When W2Pt3 (I4/mmm) is calculated with PET-OMat-S (machine-learned potential), the bulk modulus B0 is 257 GPa.